Computed values

* MoTaCr2C4 [Pmm2], uniaxial [010] strain of +1.5%, laterally clamped: GGA-PBEsol density of electronic states g(E) within roughly 0.2 eV on either side of the Fermi level 0.479 states/eV per atom, energy relative to the unstrained structure 5.077 meV/atom, uniaxial normal stress (compression negative) 11.63 GPa
* Ni2Mg2Si3 [C2/m], ε_[100] = +2%, uniaxial: HSE density of electronic states g(E) within roughly 0.2 eV on either side of the Fermi level 0.226 states/eV per atom
* Co2Ni3Al3 [Amm2], at 5 GPa: GGA-PBEsol density of electronic states g(E) within roughly 0.2 eV on either side of the Fermi level 0.675 states/eV per atom, spin polarization near EF -50.86 %, max. atomic spin moment ms 0.703 Bohr magnetons
* Cu2ScCaGe2 [P-3m1]: r2SCAN-L density of electronic states g(E) within roughly 0.2 eV on either side of the Fermi level 0.422 states/eV per atom
* Ba2Cu6In [P-3m1], on the lattice of Ba2Ag6In: HSE density of electronic states g(E) within roughly 0.2 eV on either side of the Fermi level 0.439 states/eV per atom
* MoZr2Ge2 [P4/mbm], (100) in-plane biaxial strain of +3%: r²SCAN (remark: doubtful: the k-mesh, or the interpolation on it, may be too coarse) density of electronic states g(E) within roughly 0.2 eV on either side of the Fermi level 0.309 states/eV per atom
* B2 MnPd [Pm-3m], +2.4% biaxial strain in the (001) plane, other dimensions held: WC (remark: not the ground state) density of electronic states g(E) within roughly 0.2 eV on either side of the Fermi level 0.546 states/eV per atom, average vF 5.152 10⁵ m/s, spin polarization near EF -49.91 %, max. atomic spin moment ms 3.840 Bohr magnetons, magnetocrystalline anisotropy energy (positive for an easy axis) 0.038 meV/atom, MAE density (easy axis if positive) 0.400 MJ/m³; vs expt.: unstrained MnPd (P4/mmm): ordered moment 4.4 μB (for Mn, neutron diffraction)
* Cu5Ta [C2/m]: r²SCAN density of electronic states g(E) within roughly 0.2 eV on either side of the Fermi level 0.361 states/eV per atom
* Ni4CuCo3 [Cm], under biaxial strain of +3% in the (001) plane, other dimensions fixed: HSE (remark: doubtful: the cells may be in different spin or electronic states, so their differences needn't come from the stated change) density of electronic states g(E) within roughly 0.2 eV on either side of the Fermi level 0.254 states/eV per atom, spin polarization near EF -15.20 %, max. atomic spin moment ms 2.225 Bohr magnetons
* ZrAgZn2 [Fm-3m]: HSE density of electronic states g(E) within roughly 0.2 eV on either side of the Fermi level 0.362 states/eV per atom, average vF 6.565 10⁵ m/s
* CoNbSe2 [P-4m2], under biaxial strain of +3.6% in the (001) plane, other dimensions fixed: LDA density of electronic states g(E) within roughly 0.2 eV on either side of the Fermi level 0.867 states/eV per atom, average vF 1.533 10⁵ m/s, spin polarization near EF 2.03 %, max. atomic spin moment ms 0.398 Bohr magnetons, magnetocrystalline anisotropy energy (positive for an easy axis) -0.021 meV/atom, MAE density (easy axis if positive) -0.160 MJ/m³
* Ir2Nb [Fd-3m]: HSE density of electronic states g(E) within roughly 0.2 eV on either side of the Fermi level 1.115 states/eV per atom
* PdSn4 [Ccce], +1% uniaxial strain along [100]: MS1 (remark: doubtful) density of electronic states g(E) within roughly 0.2 eV on either side of the Fermi level 0.394 states/eV per atom
* GaRu3C [Pm-3m]: AM05 density of electronic states g(E) within roughly 0.2 eV on either side of the Fermi level 1.007 states/eV per atom
* Ga2Cu2Dy [I4/mmm]: r²SCAN (remark: doubtful: the cells may be in different spin or electronic states, so their differences needn't come from the stated change) density of electronic states g(E) within roughly 0.2 eV on either side of the Fermi level 1.127 states/eV per atom, spin polarization near EF -63.11 %
* Ru2IrSc [P4/mmm]: GGA-PBEsol density of electronic states g(E) within roughly 0.2 eV on either side of the Fermi level 1.166 states/eV per atom, average vF 3.996 10⁵ m/s, VRH shear modulus G 95.44 GPa, Young's modulus (Voigt–Reuss–Hill average) 253.0 GPa, elastic stiffness constant C11 335.0 GPa, elastic stiffness constant C12 193.4 GPa
* silicon ditelluride [I4/mcm], pressurized to 4.5 GPa: BEEF-vdW density of electronic states g(E) within roughly 0.2 eV on either side of the Fermi level 0.448 states/eV per atom
* Zr3TiC2In2 [P3m1]: HISS+SOC density of electronic states g(E) within roughly 0.2 eV on either side of the Fermi level 0.211 states/eV per atom
* Pd2PtFeMn2 [P4mm]: LDA (VWN) (remark: not the ground state) density of electronic states g(E) within roughly 0.2 eV on either side of the Fermi level 0.678 states/eV per atom, spin polarization near EF -54.60 %, max. atomic spin moment ms 3.849 Bohr magnetons
* Al2Mn2Ba [I4/mmm]: r²SCAN density of electronic states g(E) within roughly 0.2 eV on either side of the Fermi level 0.948 states/eV per atom, VRH shear modulus G 26.78 GPa, Young's modulus (Voigt–Reuss–Hill average) 66.92 GPa, max. atomic spin moment ms 4.277 Bohr magnetons, VRH Poisson's ratio 0.249, isotropic aggregate VP 4.402 km/s
* Ga2Y6CN [P4/mmm]: HSE density of electronic states g(E) within roughly 0.2 eV on either side of the Fermi level 0.245 states/eV per atom
* Al5Ti4Pt [P4/m]: r2SCAN-L density of electronic states g(E) within roughly 0.2 eV on either side of the Fermi level 0.589 states/eV per atom
* WPd2Au [R-3m]: LDA density of electronic states g(E) within roughly 0.2 eV on either side of the Fermi level 0.809 states/eV per atom, average vF 4.656 10⁵ m/s
* Ru4Ag3 [R-3m], (0001) in-plane biaxial strain of -1%: TM density of electronic states g(E) within roughly 0.2 eV on either side of the Fermi level 0.988 states/eV per atom